Calculated properties

Formula	Symmetry	Case	Functional	Remark	Result	measured
cubic K2TeBr6	Fm-3m	-	GLLB-SC	-	directionally averaged hole effective mass (harmonic mean) 1.623 m0	-
In3Ga2AlN6	Cm	+0.5% uniaxial strain along [001]	DFT-PBE	-	directionally averaged hole effective mass (harmonic mean) 0.284 m0	-
pyrophanite (MnTiO3)	-	lattice parameters set to ZnTiO3 values	DFT-PBEsol	doubtful	directionally averaged hole effective mass (harmonic mean) 1.949 m0	-
PF4Br	P4/nmm, No. 129	lattice parameters set to PF4I values	DFT-PBE	doubtful	directionally averaged hole effective mass (harmonic mean) 4.445 m0	-
Y2Al3BN6	Cm, No. 8	under an applied pressure of 4.5 GPa	DFT-r2SCAN	doubtful	directionally averaged hole effective mass (harmonic mean) 3.377 m0	-
cubic Na2WO4	-	(001)-plane biaxial strain: +1.6%	DFT-PBEsol	-	directionally averaged hole effective mass (harmonic mean) 4.149 m0; E_strained − E_unstrained 2.431 meV atom⁻¹; average in-plane stress (σ_xx + σ_yy)/2 (tensile > 0) 1.705 GPa	-
MgZnO2	R3m, No. 160	-	DFT-PBEsol	doubtful	directionally averaged hole effective mass (harmonic mean) 0.702 m0	-
Tl2CO3	C2/m, No. 12	(010)-plane biaxial strain: +3%	AM05	doubtful	directionally averaged hole effective mass (harmonic mean) 3.485 m0	-
LaZrNO2	I2_12_12_1, No. 24	-	DFT-r2SCAN	-	directionally averaged hole effective mass (harmonic mean) 1.263 m0	-
Ba2TiSnO6	Pmm2, No. 25	(100)-plane biaxial strain: +2.4%	DFT-PBE	doubtful	directionally averaged hole effective mass (harmonic mean) 1.181 m0	-
CsCu2Br3	Cmcm, No. 63	-	AM05	-	directionally averaged hole effective mass (harmonic mean) 1.850 m0	-
alpha-SnSe	Pnma, No. 62	+2.25% axial strain in the [010] direction	DFT (LDA)	doubtful	directionally averaged hole effective mass (harmonic mean) 0.201 m0	unstrained SnSe (orthorhombic, distorted NaCl, Pnma): hole mass = 0.15 m_e